formula	method	remark	result
pseudomorphic Re/Ir(111)	r2SCAN+rVV10	this method missed its lab check on wetting	energy per atom to add monolayer 1 from the unstrained bulk metal (negative if it wets) 0.09 eV; energy per atom to add monolayer 2 from the unstrained bulk metal -0.19 eV; energy per atom to add monolayer 3 from the unstrained bulk metal -0.04 eV; change in surface energy from the first monolayer, against the bulk metal 0.21 J/m²; binding energy per atom of the first monolayer against free atoms (positive if bound) 7.87 eV; energy per atom to bury the first monolayer under the substrate's top layer -0.77 eV
pseudomorphic Fe on monolayer h-BN	r2SCAN+rVV10	this method missed its lab check on wetting	energy per atom to add monolayer 1 from the unstrained bulk metal (negative if it wets) 1.66 eV; energy per atom to add monolayer 2 from the unstrained bulk metal 0.02 eV; energy per atom to add monolayer 3 from the unstrained bulk metal 0.09 eV; change in surface energy from the first monolayer, against the bulk metal 4.92 J/m²; binding energy per atom of the first monolayer against free atoms (positive if bound) 3.22 eV
pseudomorphic Ir/Os(0001)	PBEsol	the same calculation in r2SCAN+rVV10 missed its lab check on wetting	energy per atom to add monolayer 1 from the unstrained bulk metal (negative if it wets) -0.35 eV; energy per atom to add monolayer 2 from the unstrained bulk metal 0.06 eV; energy per atom to add monolayer 3 from the unstrained bulk metal 0.06 eV; change in surface energy from the first monolayer, against the bulk metal -0.86 J/m²; binding energy per atom of the first monolayer against free atoms (positive if bound) 8.72 eV; energy per atom to bury the first monolayer under the substrate's top layer 0.49 eV
pseudomorphically strained Cu thin film on an adsorbate-free TaC(100) substrate	RPBE	the same calculation in r2SCAN+rVV10 missed its lab check on wetting	energy per atom to add monolayer 1 from the unstrained bulk metal (negative if it wets) 0.60 eV; energy per atom to add monolayer 2 from the unstrained bulk metal -0.17 eV; energy per atom to add monolayer 3 from the unstrained bulk metal 0.07 eV; change in surface energy from the first monolayer, against the bulk metal 0.97 J/m²; binding energy per atom of the first monolayer against free atoms (positive if bound) 2.44 eV
pseudomorphic Os/Nb(100)	PBEsol	the same calculation in r2SCAN+rVV10 missed its lab check on wetting	energy per atom to add monolayer 1 from the unstrained bulk metal (negative if it wets) 0.03 eV; energy per atom to add monolayer 2 from the unstrained bulk metal 1.04 eV; energy per atom to add monolayer 3 from the unstrained bulk metal 1.01 eV; change in surface energy from the first monolayer, against the bulk metal 0.05 J/m²; binding energy per atom of the first monolayer against free atoms (positive if bound) 9.43 eV; energy per atom to bury the first monolayer under the substrate's top layer -0.20 eV
pseudomorphically strained Al thin film on an adsorbate-free ZrN(100) substrate	rev-vdW-DF2	the same calculation in r2SCAN+rVV10 missed its lab check on wetting	energy per atom to add monolayer 1 from the unstrained bulk metal (negative if it wets) -0.03 eV; energy per atom to add monolayer 2 from the unstrained bulk metal 0.13 eV; energy per atom to add monolayer 3 from the unstrained bulk metal 0.19 eV; change in surface energy from the first monolayer, against the bulk metal -0.04 J/m²; binding energy per atom of the first monolayer against free atoms (positive if bound) 3.38 eV
pseudomorphic Mo on bare TiC(100)	rev-vdW-DF2	the same calculation in r2SCAN+rVV10 missed its lab check on wetting	energy per atom to add monolayer 1 from the unstrained bulk metal (negative if it wets) 1.18 eV; energy per atom to add monolayer 2 from the unstrained bulk metal -0.12 eV; energy per atom to add monolayer 3 from the unstrained bulk metal 0.28 eV; change in surface energy from the first monolayer, against the bulk metal 2.03 J/m²; binding energy per atom of the first monolayer against free atoms (positive if bound) 5.58 eV
pseudomorphic Al/Fe(100)	RPBE	the same calculation in r2SCAN+rVV10 missed its lab check on wetting	energy per atom to add monolayer 1 from the unstrained bulk metal (negative if it wets) -0.92 eV; energy per atom to add monolayer 2 from the unstrained bulk metal 0.01 eV; energy per atom to add monolayer 3 from the unstrained bulk metal 0.03 eV; change in surface energy from the first monolayer, against the bulk metal -1.81 J/m²; binding energy per atom of the first monolayer against free atoms (positive if bound) 4.08 eV; energy per atom to bury the first monolayer under the substrate's top layer 0.54 eV
pseudomorphic Co on clean cubic TaN(100)	RPBE	the same calculation in r2SCAN+rVV10 missed its lab check on wetting; depends on the slab's thickness, as the crystal is unstable; includes a change of the substrate itself; a soft, vacancy-free slab, unlike the real crystal; the slab's layers can slide, which moves energies by 0.2 eV	energy per atom to add monolayer 1 from the unstrained bulk metal (negative if it wets) 0.74 eV; energy per atom to add monolayer 2 from the unstrained bulk metal -0.12 eV; change in surface energy from the first monolayer, against the bulk metal 1.23 J/m²; binding energy per atom of the first monolayer against free atoms (positive if bound) 3.62 eV
pseudomorphic V/W(110)	rev-vdW-DF2	the same calculation in r2SCAN+rVV10 missed its lab check on wetting	energy per atom to add monolayer 1 from the unstrained bulk metal (negative if it wets) -0.31 eV; energy per atom to add monolayer 2 from the unstrained bulk metal -0.10 eV; energy per atom to add monolayer 3 from the unstrained bulk metal 0.00 eV; change in surface energy from the first monolayer, against the bulk metal -0.70 J/m²; energy per atom to bury the first monolayer under the substrate's top layer 0.02 eV
pseudomorphic W/Ag(100)	r2SCAN+rVV10	this method missed its lab check on wetting	energy per atom to add monolayer 1 from the unstrained bulk metal (negative if it wets) 2.85 eV; energy per atom to add monolayer 2 from the unstrained bulk metal 0.13 eV; energy per atom to add monolayer 3 from the unstrained bulk metal 0.71 eV; change in surface energy from the first monolayer, against the bulk metal 5.49 J/m²; binding energy per atom of the first monolayer against free atoms (positive if bound) 5.50 eV; energy per atom to bury the first monolayer under the substrate's top layer -0.85 eV
pseudomorphic Au on bare TiC(100)	rev-vdW-DF2	the same calculation in r2SCAN+rVV10 missed its lab check on wetting	energy per atom to add monolayer 1 from the unstrained bulk metal (negative if it wets) 0.39 eV; energy per atom to add monolayer 2 from the unstrained bulk metal -0.44 eV; energy per atom to add monolayer 3 from the unstrained bulk metal 0.08 eV; change in surface energy from the first monolayer, against the bulk metal 0.67 J/m²; binding energy per atom of the first monolayer against free atoms (positive if bound) 2.98 eV
pseudomorphic Pd/Cu(100)	RPBE	the same calculation in r2SCAN+rVV10 missed its lab check on wetting; this method wrongly makes the bulk metal magnetic	energy per atom to add monolayer 1 from the unstrained bulk metal (negative if it wets) -0.09 eV; energy per atom to add monolayer 2 from the unstrained bulk metal 0.14 eV; energy per atom to add monolayer 3 from the unstrained bulk metal 0.11 eV; change in surface energy from the first monolayer, against the bulk metal -0.21 J/m²
pseudomorphic Au on Mo(110)	PBEsol	the same calculation in r2SCAN+rVV10 missed its lab check on wetting	energy per atom to add monolayer 1 from the unstrained bulk metal (negative if it wets) -0.63 eV; energy per atom to add monolayer 2 from the unstrained bulk metal -0.02 eV; energy per atom to add monolayer 3 from the unstrained bulk metal 0.07 eV; change in surface energy from the first monolayer, against the bulk metal -1.46 J/m²; binding energy per atom of the first monolayer against free atoms (positive if bound) 4.36 eV; energy per atom to bury the first monolayer under the substrate's top layer 1.37 eV
pseudomorphic Ti/Ag(111)	rev-vdW-DF2	the same calculation in r2SCAN+rVV10 missed its lab check on wetting	energy per atom to add monolayer 1 from the unstrained bulk metal (negative if it wets) 0.72 eV; energy per atom to add monolayer 2 from the unstrained bulk metal -0.22 eV; energy per atom to add monolayer 3 from the unstrained bulk metal 0.07 eV; change in surface energy from the first monolayer, against the bulk metal 1.58 J/m²; binding energy per atom of the first monolayer against free atoms (positive if bound) 4.66 eV; energy per atom to bury the first monolayer under the substrate's top layer -0.59 eV
pseudomorphic V/Re(0001)	r2SCAN+rVV10	this method missed its lab check on wetting	energy per atom to add monolayer 1 from the unstrained bulk metal (negative if it wets) 0.03 eV; energy per atom to add monolayer 2 from the unstrained bulk metal -0.11 eV; energy per atom to add monolayer 3 from the unstrained bulk metal 0.07 eV; change in surface energy from the first monolayer, against the bulk metal 0.06 J/m²; binding energy per atom of the first monolayer against free atoms (positive if bound) 4.89 eV; energy per atom to bury the first monolayer under the substrate's top layer -0.17 eV
pseudomorphic Ru/Hf(0001)	RPBE	the same calculation in r2SCAN+rVV10 missed its lab check on wetting; the slab's magnetism may be an artefact	energy per atom to add monolayer 1 from the unstrained bulk metal (negative if it wets) -0.08 eV; energy per atom to add monolayer 2 from the unstrained bulk metal 1.55 eV; energy per atom to add monolayer 3 from the unstrained bulk metal 0.68 eV; change in surface energy from the first monolayer, against the bulk metal -0.13 J/m²; binding energy per atom of the first monolayer against free atoms (positive if bound) 6.05 eV; energy per atom to bury the first monolayer under the substrate's top layer -0.32 eV
pseudomorphic Ni/Ta(110)	RPBE	the same calculation in r2SCAN+rVV10 missed its lab check on wetting	energy per atom to add monolayer 1 from the unstrained bulk metal (negative if it wets) -0.43 eV; energy per atom to add monolayer 2 from the unstrained bulk metal 0.65 eV; energy per atom to add monolayer 3 from the unstrained bulk metal 0.33 eV; change in surface energy from the first monolayer, against the bulk metal -0.87 J/m²; binding energy per atom of the first monolayer against free atoms (positive if bound) 4.56 eV; energy per atom to bury the first monolayer under the substrate's top layer 0.59 eV
pseudomorphic Ta on Mo(110)	RPBE	the same calculation in r2SCAN+rVV10 missed its lab check on wetting	energy per atom to add monolayer 1 from the unstrained bulk metal (negative if it wets) -0.21 eV; energy per atom to add monolayer 2 from the unstrained bulk metal -0.02 eV; energy per atom to add monolayer 3 from the unstrained bulk metal 0.09 eV; change in surface energy from the first monolayer, against the bulk metal -0.47 J/m²; binding energy per atom of the first monolayer against free atoms (positive if bound) 7.68 eV; energy per atom to bury the first monolayer under the substrate's top layer -0.03 eV
pseudomorphic Fe/Rh(100)	PBEsol	the same calculation in r2SCAN+rVV10 missed its lab check on wetting	energy per atom to add monolayer 1 from the unstrained bulk metal (negative if it wets) 0.12 eV; energy per atom to add monolayer 2 from the unstrained bulk metal 0.09 eV; energy per atom to add monolayer 3 from the unstrained bulk metal 0.02 eV; change in surface energy from the first monolayer, against the bulk metal 0.26 J/m²; binding energy per atom of the first monolayer against free atoms (positive if bound) 5.54 eV; energy per atom to bury the first monolayer under the substrate's top layer -0.26 eV
pseudomorphic Ni/Au(110)	r2SCAN+rVV10	this method missed its lab check on wetting; includes a change of the substrate itself; a form with a torn or sheared substrate is lower	energy per atom to add monolayer 1 from the unstrained bulk metal (negative if it wets) 0.71 eV; change in surface energy from the first monolayer, against the bulk metal 0.96 J/m²; binding energy per atom of the first monolayer against free atoms (positive if bound) 4.14 eV; energy per atom to bury the first monolayer under the substrate's top layer -0.13 eV
pseudomorphic Ru/Ir(110)	RPBE	the same calculation in r2SCAN+rVV10 missed its lab check on wetting	energy per atom to add monolayer 1 from the unstrained bulk metal (negative if it wets) 0.03 eV; energy per atom to add monolayer 2 from the unstrained bulk metal 0.10 eV; energy per atom to add monolayer 3 from the unstrained bulk metal 0.03 eV; change in surface energy from the first monolayer, against the bulk metal 0.05 J/m²; binding energy per atom of the first monolayer against free atoms (positive if bound) 5.94 eV; energy per atom to bury the first monolayer under the substrate's top layer -0.07 eV
pseudomorphic Ta/Hf(0001)	PBEsol	the same calculation in r2SCAN+rVV10 missed its lab check on wetting	energy per atom to add monolayer 1 from the unstrained bulk metal (negative if it wets) 0.87 eV; energy per atom to add monolayer 2 from the unstrained bulk metal 0.13 eV; energy per atom to add monolayer 3 from the unstrained bulk metal 0.27 eV; change in surface energy from the first monolayer, against the bulk metal 1.62 J/m²; binding energy per atom of the first monolayer against free atoms (positive if bound) 8.06 eV; energy per atom to bury the first monolayer under the substrate's top layer -0.34 eV
pseudomorphic W/Mo(100)	RPBE	the same calculation in r2SCAN+rVV10 missed its lab check on wetting	energy per atom to add monolayer 1 from the unstrained bulk metal (negative if it wets) 0.43 eV; energy per atom to add monolayer 2 from the unstrained bulk metal 0.06 eV; energy per atom to add monolayer 3 from the unstrained bulk metal -0.02 eV; change in surface energy from the first monolayer, against the bulk metal 0.69 J/m²; binding energy per atom of the first monolayer against free atoms (positive if bound) 7.22 eV; energy per atom to bury the first monolayer under the substrate's top layer -0.46 eV